First-principles data

* corundum-type Ga₂O₃, Ir on the Ga site (Ir_Ga): DD-RSH-CAM distance between Ir and its nearest neighbor O in the +1 charge state 1.97 Å, displacement of Ir from the lattice site in charge state +1 0.13 Å, distance between Ir and its nearest neighbor O in the 0 charge state 2.03 Å, displacement of Ir from the lattice site in charge state 0 0.13 Å
* fluorinated wurtzite ZnO(0001), with 5.6 bridging F per nm², C atom (in C3H9Si; bonded to 3 H and Si; one of 3 alike) of reacted SiMe3Cl (split into C3H9FSi (with F from the slab, with no bond to the surface) and Cl (on Zn)), surface concentration Γ = 0.92 nm⁻²: r2SCAN+rVV10 (remark: the slab has an unscreened polarization field; other products may be lower) C-H bond distance 1.09 Å, C-Si bond distance 1.85 Å, height above the topmost non-hydrogen atom of the adsorbate-free surface 3.2 Å
* bare Co(0001), surface Co atom (bonded to 9 Co, and to 2 O of the adsorbate; 0.3 Å above the adsorbate-free surface's top heavy atom) beside the adsorbed product of the step O2 → O* + O* (O2 dissociates at its O-O bond), coverage 1.19 per nm²: PBEsol ΔSCF on r2SCAN+rVV10 geometries (remark: the product may have lower forms; about the mean of a spin-split line) ΔBE(Co 2p3/2) vs. the substrate peak 0.00 eV
* gas-phase dissociative electron attachment e⁻ + BCl2(iPr-amd) → BCl(iPr-amd)⁻ + Cl, iPr-amd: N,N'-diisopropylacetamidinato: PBE0-D3(BJ)//ωB97X-D3(BJ) (remark: not checked against measurements) thermochemical onset at 0 K 4.01 eV
* CHCHN(ads) → C₂H₂(ads) + N(ads) on Al-terminated Ni₂Al₃(101̄1): harmonic transition-state theory on rev-vdW-DF2 (remark: this method missed its lab check on barriers; the surface itself rearranges; a much lower path may exist) log10(k_f/s⁻¹) at 200 °C 0.8, log10(k_f/s⁻¹) at 300 °C 2.9, log10(k_f/s⁻¹) at 400 °C 4.5, log10 k_b (s⁻¹ per site, unit coverages) at 300 °C -7.4
* alpha-quartz SiO2 (P3221), Al on Si's site next to interstitial Li, charge +1, spin 1/2, about C1 symmetry, nucleus: Si with 4 O at 1.59 to 1.69 Å, 1.69 Å from the atom with the most spin: DD-PBE0 on HSE06 geometries (remark: HSE06, which gave the structure, may spread the hole too far) net spin within the atom's Voronoi cell -0.012 electrons
* cubic BN (F4̄3m, cubic), Be–vacancy complex (Be_B–V_N), q = 0: r2SCAN meta-GGA (remark: the vacancy's electrons may be shared out unevenly) mean Bader charge on 3 B atoms at 2.0 Å from the defect centre 1.75 e, mean Bader charge on 3 N atoms at 2.0 Å from the defect centre -2.26 e, mean Bader charge on 6 N atoms at 2.6 Å from the defect centre -2.21 e, mean Bader charge on 3 N atoms at 3.2 Å from the defect centre -2.22 e
* hafnon (HfSiO₄), W on the Si site (W_Si): HSE06 hybrid DFT E_ZPL (electron capture, initial charge +2) 3.82 eV, Franck–Condon shift for electron capture at charge +2 1.36 eV, average phonon energy for electron capture in charge state +2 89 meV, HR factor S, lower limit (e⁻ capture, charge state +2) 15.3, classical energy barrier to non-radiative electron capture by the defect in charge state +2 1.12 eV, vertical emission energy for radiative electron capture by the +2 state 2.46 eV
* SiO₂ on Si(001) under 1.5% in-plane biaxial tension, O atom (bonded to 2 Si at 1.63 Å with an angle of 151°; 6.0 Å from the defect's centre; 5.0 Å into the amorphous SiO2 from the other interface) at interstitial H (charge +1; 4.7 Å into the amorphous SiO2 from the interface) in a stack: PBEsol ΔSCF on HSE06 geometries (remark: atoms' shifts narrowly missed their lab check; one small model of the interface) E_B − ⟨E_B⟩ for O 1s (average taken inside the amorphous SiO₂ without the defect) 0.52 eV, initial-state contribution to the O 1s core-level shift relative to the mean line position inside defect-free amorphous SiO₂ 0.60 eV, final-state contribution to the O 1s core-level shift relative to the mean line inside defect-free amorphous SiO₂ -0.08 eV
* amorphous Hf2Si2O5N2, reaction Si-N + HCl → Si-Cl + H-N of one molecule with one Si-N bond, at one 1.75 Å bond picked for a low transition state, with the attacked Si bonded to 2 O and 2 N, and the leaving N to 3 Si at angles of 110° and 120° to the bond: r2SCAN+rVV10 (remark: a learned potential made the glass; other bonds change too; the attacked bond doesn't fully break) zero-point vibrational energy correction to the reaction energy (isolated molecule and bare glass as reactants) 0.17 eV
* short-circuited WSi₂(001)/Hf₀.₅Zr₀.₅O₂(001)/WSi₂(001) capacitor with a ferroelectric Pca2_1 film and Si-terminated electrodes, 8 cation planes thick, ordered alloy, tetragonal WSi2 strained to fit the film, abrupt single-domain model, polarization counted from cubic fluorite: LDA on r2SCAN+rVV10 geometries (remark: the same calculation in HSE06 missed its lab check) electron barrier height for polarization directed toward the interface 1.96 eV
* Sn diffusion along the coincidence interface of Cu(111) with C-terminated 3C-SiC(-1-1-1), 13:9 lattice match, 13.9° rotation, strains of -1.4% and -1.4% in SiC: r2SCAN meta-GGA (remark: this method missed its lab check; an idealized interface) solute segregation energy from the preferred site in bulk copper (negative for binding) -0.30 eV